DFT results

hydroxylated alpha-phase Al2O3 (0001) with 15.3 × 10¹⁴ bridging OH groups per cm², O atom (in C3H7AlO; bonded to C and Al) of the adsorbed product of the step O-H* + O-AlMe(OiPr)* → (O)2Al(OiPr)* + CH4 (earlier: AlMe2(OiPr) monomer binds at O-H and loses Me as CH4), areal coverage of 0.73 per square nanometer by HSE06 ΔSCF on r2SCAN+rVV10 geometries (remark: its lab check passed, but had no case like this; the product may have lower forms) -> core-level O 1s binding energy (from the vacuum level of the adsorbate-free surface, calibrated to one measured line) 535.35 eV, core-level O 1s binding-energy shift (relative to the substrate's own line) 1.20 eV
m-HfO2(010) between two W(110) contacts (5.6 extra O/nm²), added O atom (bonded to 1 Hf at 2.00 Å and 2 W at 2.03 to 2.09 Å; 1.5 Å into the monoclinic HfO2(010) from the electrode's outer plane) at interstitial O (1.5 Å into the monoclinic HfO2(010) from the electrode's outer plane) in a stack by r2SCAN ΔSCF (remark: atoms' shifts narrowly missed their lab check; one small model of the interface; the oxide's binding energies are probably too high) -> core-level O 1s binding energy (from the Fermi level, calibrated to one measured line) 530.31 eV
hydroxylated (-111) surface of monoclinic HfO2 with 2.3 terminal and 2.3 bridging OH groups per nm², O atom (in C5H9O2; bonded to C, and to Hf of the surface; one of 2 alike) of reacted tBuCOOH (split into C5H9O2 (on Hf) and H (on O)), areal coverage of 0.76 per square nanometer by PBEsol ΔSCF on r2SCAN+rVV10 geometries (remark: its lab check passed, but had no case like this; other products may be lower) -> core-level O 1s binding energy (from the vacuum level of the adsorbate-free surface, calibrated to one measured line) 537.13 eV, core-level O 1s binding-energy shift (relative to the substrate's own line) 1.78 eV
bare monoclinic-phase ZrO2 (-111) substrate, O atom (in HO2; bonded to O, and to 2 Zr of the surface) of reacted H2O2 (split into HO2 (on Zr) and H (on O)), areal coverage of 0.75 per square nanometer by r2SCAN ΔSCF on r2SCAN+rVV10 geometries (remark: its lab check passed, but had no case like this; other products may be lower; less sure, as electrons probably drifted into a level that the hole pulls down) -> core-level O 1s binding energy (from the vacuum level of the adsorbate-free surface, calibrated to one measured line) 537.18 eV, core-level O 1s binding-energy shift (relative to the substrate's own line) 2.03 eV, final-state (screening) part of the O 1s shift (relative to the substrate's own line) 0.63 eV
amorphous SiO2 with a surface OH density of 4.1 nm⁻², surface O atom (bonded to H and Si, and to Al of the adsorbate; donating an H bond to O; 0.1 Å below the adsorbate-free surface's top heavy atom) beside intact adsorbed AlCl3, areal coverage of 0.69 per square nanometer by HSE06 ΔSCF on r2SCAN+rVV10 geometries (remark: its lab check passed, but had no case like this; one small patch, and a learned potential made the glass; the surface is metastable, as it has a lower form) -> core-level O 1s binding energy (from the vacuum level of the adsorbate-free surface, calibrated to one measured line) 539.45 eV, core-level O 1s binding-energy shift (relative to the substrate's own line) 1.28 eV
fluorinated rutile TiO2(110), with 5.2 terminal F and 5.2 bridging F per nm², surface O atom (bonded to 3 Ti; 3.1 Å below the surface's top heavy atom; one of 6 alike) by PBEsol ΔSCF on r2SCAN+rVV10 geometries (remark: its lab check passed, but had no case like this; one of several forms of this termination; the surface is metastable, as it has a lower form) -> core-level O 1s binding energy (from the vacuum level, calibrated to one measured line) 537.75 eV, core-level O 1s binding-energy shift (relative to the substrate's own line) 0.71 eV
SiO2 on Si3N4 (model 2), mean line of the regular O atoms inside the amorphous SiO2 in a stack by r2SCAN ΔSCF on HSE06 geometries (remark: one small model of the interface) -> core-level O 1s binding energy (from the valence band maximum of amorphous Si3N4, calibrated to one measured line) 531.92 eV
bare Si(100), with buckled dimers (p(2×2)), O atom (in OS; bonded to S, and to Si of the surface) of reacted SOCl2 (split into OS (on Si) and 2 × Cl (on Si)), coverage 0.85 per nm² by r2SCAN ΔSCF on r2SCAN+rVV10 geometries (remark: its lab check passed, but had no case like this; other products may be lower) -> core-level O 1s binding energy (from the vacuum level of the adsorbate-free surface, calibrated to one measured line) 536.35 eV
(110)-oriented GaAs whose outermost Ga atoms each carry one OH and whose outermost As atoms each carry one H, surface O atom (bonded to H and Ga, and to Hf of the adsorbate; level with the adsorbate-free surface's top heavy atom) beside the adsorbed product of the step O-H* + HfCl4 → O-HfCl3* + HCl, areal coverage of 0.74 per square nanometer by HSE06 ΔSCF on r2SCAN+rVV10 geometries (remark: its lab check passed, but had no case like this; the surface is metastable, as it has a lower form; the product may have lower forms) -> core-level O 1s binding energy (from the vacuum level of the adsorbate-free surface, calibrated to one measured line) 536.74 eV
amorphous InGaZnO4 with a surface OH density of 6.9 nm⁻², surface O atom (bonded to Ga, and to Ti of the adsorbate; 0.5 Å below the adsorbate-free surface's top heavy atom) beside the adsorbed product of the step O-H* + TiCl4 → O-TiCl3* + HCl, areal coverage of 0.86 per square nanometer by r2SCAN ΔSCF on r2SCAN+rVV10 geometries (remark: its lab check passed, but had no case like this; one small patch, and a learned potential made the glass; the surface is metastable, as it has a lower form; the product may have lower forms) -> core-level O 1s binding energy (from the vacuum level of the adsorbate-free surface, calibrated to one measured line) 535.84 eV, core-level O 1s binding-energy shift (relative to the substrate's own line) 1.30 eV, initial-state part of the O 1s shift (relative to the substrate's own line) 1.07 eV, final-state (screening) part of the O 1s shift (relative to the substrate's own line) 0.23 eV
clean (110) surface of NiAl, O atom (bonded to 2 Al and Ni of the surface) of reacted CO2 (split into O (on Al and Ni) and CO (on Ni)), areal coverage of 1.08 per square nanometer by r2SCAN ΔSCF on r2SCAN+rVV10 geometries (remark: its lab check passed, but had no case like this; other products may be lower) -> core-level O 1s binding energy (from the Fermi level, calibrated to one measured line) 529.75 eV
Ir(111), with a quarter layer of O in fcc hollows (2×2), surface O atom (bonded to Ir, and to Mo of the adsorbate; 0.8 Å above the adsorbate-free surface's top heavy atom) beside intact adsorbed MoO2Cl2, coverage 0.98 per nm² by PBEsol ΔSCF on r2SCAN+rVV10 geometries (remark: its lab check passed, but had no case like this; a bond of the surface opens) -> core-level O 1s binding energy (from the Fermi level, calibrated to one measured line) 530.02 eV
fluorinated wurtzite ZnO(10-10), with 11.9 F per nm², O atom (in ClMoO2; bonded to Mo) of reacted MoO2Cl2 (split into ClMoO2 (on F, O and Zn) and Cl (on Zn)), areal coverage of 0.75 per square nanometer by r2SCAN ΔSCF on r2SCAN+rVV10 geometries (remark: its lab check passed, but had no case like this; the surface is metastable, as it has a lower form; other products may be lower; less sure, as electrons probably drifted into a level that the hole pulls down) -> core-level O 1s binding energy (from the vacuum level of the adsorbate-free surface, calibrated to one measured line) 537.91 eV, core-level O 1s binding-energy shift (relative to the substrate's own line) 0.73 eV, final-state (screening) part of the O 1s shift (relative to the substrate's own line) -0.01 eV
bare Ru(0001), O atom (bonded to H and C, and to Ru of the surface; donating an H bond to O) of intact adsorbed acetylacetone (enol), coverage 0.99 per nm² by r2SCAN ΔSCF on r2SCAN+rVV10 geometries (remark: its lab check passed, but had no case like this) -> core-level O 1s binding energy (from the Fermi level, calibrated to one measured line) 532.65 eV
amorphous Al2O3 sandwiched between W(110) electrodes with 6.2 additional O atoms/nm², added O atom (bonded to 6 W at 1.95 to 2.63 Å; 3.3 Å into the electrode from the electrode's outer plane) at interstitial O (3.3 Å into the electrode from the electrode's outer plane) in a stack by r2SCAN ΔSCF (remark: atoms' shifts narrowly missed their lab check; one small model of the interface; the stack has a lower, rebuilt form) -> core-level O 1s binding energy (from the Fermi level, calibrated to one measured line) 532.11 eV
clean Mo(110), O atom (bonded to Mo, and to Mo of the surface) of intact adsorbed MoO2Cl2, areal coverage of 0.89 per square nanometer by PBEsol ΔSCF on r2SCAN+rVV10 geometries (remark: its lab check passed, but had no case like this; partly dissociated, with a bond stretched by over 18%; at best metastable, as a reacted form is lower) -> core-level O 1s binding energy (from the Fermi level, calibrated to one measured line) 530.12 eV